Calculated properties

PET-OMAD-S (machine-learned potential) gives Y2Sc2GaN5 (Immm) a lowest optical phonon frequency at Γ (imaginary shown as negative) of -168.9 cm^-1.
MACE-MPA-0 (machine-learned potential) predicts that Au1 Ba2 O6 Sc1 (Fm-3m) has a longitudinal sound velocity vl (polycrystalline) of 5.644 km/s, a S-wave velocity of the polycrystalline material of 3.130 km/s and a Debye temperature ΘD from the average sound velocity of 428.4 K.
PET-OMAD-S (machine-learned potential) gives Al1 Cu4 Pt1 (F-43m) (remark: without LO-TO splitting) a highest Γ-point phonon frequency of 393 cm^-1.
HSE06 predicts that Al5 Ru1 Ti1 (P4/mmm) (remark: without LO-TO splitting) has a highest Γ-point phonon frequency of 381 cm^-1.
PBEsol predicts that Al1 In1 N2 (R-3m) (P = 3 GPa) has a lowest optical phonon frequency at Γ (imaginary shown as negative) of 190.2 cm^-1 and a lattice thermal conductivity κ⊥ (normal to c) at 300 K of 14.51 W/(m K).
PBEsol gives Al5 Ru1 (Pmmm) an average volume per atom of 14.9 Å3/atom.
optB86b-vdW+U predicts that Ba3 Hf1 O9 Zr2 (P-3m1) has a computed bandgap of 3.35 eV.
HSE06 gives open-framework Si (Si24) (ε_[010] = +1.6%, uniaxial) (remark: without LO-TO splitting) a highest Γ-point phonon frequency of 533 cm^-1. In the lab, unstrained Si (Fd-3m) shows a highest zone-centre phonon of 520 cm⁻¹ (Raman scattering).
r²SCAN predicts that α-quartz SiO2 (P = 3 GPa) has a compression modulus of 54 GPa. Experimentally, SiO2 (quartz, P3121) at ambient pressure has a bulk modulus of 36.6 GPa.
HSE06 gives Cd3 Se4 Te1 Zn2 (Cm) (P = 4 GPa) a computed direct band gap of 1.712 eV.
rev-vdW-DF2 predicts that MgIrAgAl (F-43m) has an elastic modulus C44 of 76.15 GPa, an isotropic Poisson ratio (VRH) of 0.354, a longitudinal sound velocity vl (polycrystalline) of 4.531 km/s, a S-wave velocity of the polycrystalline material of 2.154 km/s and a Debye temperature ΘD from the average sound velocity of 290.7 K.
r²SCAN predicts that Cu2 Mn1 Pt1 (I4/mmm) has a D(E) averaged from about 0.2 eV below to about 0.2 eV above EF of 0.340 states/eV per atom, a Fermi-surface average of vF of 7.095 10⁵ m/s, a near-EF spin polarization of -21.43 % and a largest local magnetic moment (spin contribution) of 4.078 μB.